First-principles data

r2SCAN+rVV10 with PBEsol's Born charges and ε∞ gives rock-salt MgO with 2 Be for Mg in 16 formula units (one quasi-random cell, (001) film clamped to the lattice of NbN, space group P1, pseudocubic axes a ≤ b, single domain at 0 K and fixed strain) (remark: not checked against measurements; r2SCAN+rVV10 misses the rise in permittivity seen in real (Be,Mg)O films) an effective out-of-plane k value over ±1 MV/cm of 7.29, a polarisation response to a 1 MV/cm field normal to the film, in the less polarisable sense of 0.55 μC/cm² and an out-of-plane energy storage density at 1 MV/cm (stiffer polarity) of 0.27 J/cm³. DFT (LDA) gives BaZrO₃ perovskite ((111) film at +2% biaxial strain, space group R-3c, pseudocubic axes a ≤ b ≤ c, single domain at 0 K and fixed strain) (remark: not checked against measurements) an effective out-of-plane k value over ±1 MV/cm of 53.8, a field-induced polarization perpendicular to the film at 1 MV/cm of 4.68 μC/cm² and a dielectric energy storage density under a field of 1 MV/cm perpendicular to the film of 2.30 J/cm³. DFT-PBEsol predicts that rock-salt MgO with 4 Be for Mg in 16 formula units (one quasi-random cell, (111) film clamped to the lattice of VN, space group P1, pseudocubic axes a ≤ b ≤ c, single domain at 0 K and fixed strain) (remark: not checked against measurements; for one orientation of the dopants; r2SCAN+rVV10 misses the rise in permittivity seen in real (Be,Mg)O films) has an effective out-of-plane k value over ±1 MV/cm of 10.7, a polarisation response to a 1 MV/cm field normal to the film, in the less polarisable sense of 0.85 μC/cm² and an out-of-plane energy storage density at 1 MV/cm (stiffer polarity) of 0.42 J/cm³. DFT-PBEsol gives SrTiO₃ perovskite ((110) film at -2% biaxial strain, space group Imm2, pseudocubic axes a ≤ b, single domain at 0 K and fixed strain) (remark: the same calculation in r2SCAN+rVV10 missed its lab check; functionals disagree on whether it's polar; seems to include a switch that may be irreversible; the cell is polar, so this may be a frozen ferroelectric's response; omits the quantum motion that keeps real SrTiO3 non-polar) an effective out-of-plane k value over ±1 MV/cm of 267, a polarisation response to a 1 MV/cm field normal to the film, in the less polarisable sense of 11.90 μC/cm² and an out-of-plane energy storage density at 1 MV/cm (stiffer polarity) of 4.71 J/cm³. DFT-PBEsol gives a (001)-stacked superlattice of SrO and BaO, both in the sodium chloride structure (1 and 1 cation planes in turn, stress-free, space group P4mm, pseudocubic axes a ≤ b, single domain at 0 K and fixed strain) (remark: not checked against measurements; functionals disagree on whether it's polar; the cell is polar, so this may be a frozen ferroelectric's response) a relative permittivity perpendicular to the layers, evaluated between ±1 MV/cm of 24.6, a polarization induced by 1 MV/cm (normal to the layers, in the stiffer sense) of 1.90 μC/cm², an energy density stored at 1 MV/cm (normal to the layers, in the stiffer sense) of 0.92 J/cm³, a polarization induced by 1 MV/cm (normal to the layers, in the softer sense) of 2.29 μC/cm² and an energy density stored at 1 MV/cm (normal to the layers, in the softer sense) of 1.19 J/cm³. DFT-PBEsol predicts that (Sr, F) co-doped rutile TiO₂ with 1 Sr replacing Ti and 2 F replacing O in 16 formula units (lowest arrangement found, stress-free, space group P1, the ideal rutile cell's axes a ≤ b, single domain at 0 K and fixed strain) (remark: the same calculation in r2SCAN+rVV10 missed its lab check; the rutile cell can't hold a distortion that may lower it; the field probably drives it into or near another form; the cell is polar, so this may be a frozen ferroelectric's response; undoped rutile TiO2 comes out much too soft) has a differential permittivity along c averaged over fields from −1 to +1 MV/cm of 317, an induced polarization P_ind at E = 1 MV/cm (along c, stiffer polarity) of 20.45 μC/cm², a dielectric energy density at 1 MV/cm along the stiffer of the ±c directions of 9.61 J/cm³, an induced polarization at 1 MV/cm in the softer direction along the c axis of 35.44 μC/cm² and a stored energy density at 1 MV/cm along c (softer field polarity) of 18.85 J/cm³. DFT (LDA) predicts that CaHfO₃ perovskite ((001) film at -1% biaxial strain, space group P21/m, pseudocubic axes a ≤ b, single domain at 0 K and fixed strain) (remark: not checked against measurements) has an effective out-of-plane k value over ±1 MV/cm of 25.6, a field-induced polarization perpendicular to the film at 1 MV/cm of 2.18 μC/cm² and a dielectric energy storage density under a field of 1 MV/cm perpendicular to the film of 1.09 J/cm³. r2SCAN+rVV10 with PBEsol's Born charges and ε∞ gives a rutile TiO₂ supercell (16 formula units) with 1 Te substituting for Ti (stress-free, space group Fmm2, the ideal rutile cell's axes a ≤ b, single domain at 0 K and fixed strain) (remark: this method missed its lab check; functionals disagree on how polar it is; the cell is polar, so this may be a frozen ferroelectric's response; its symmetry isn't settled; undoped rutile TiO2 comes out much too soft) a differential permittivity along c averaged over fields from −1 to +1 MV/cm of 325, a c-axis induced polarization at E = 1 MV/cm of 28.68 μC/cm² and a stored energy density at 1 MV/cm along the c axis of 10.20 J/cm³.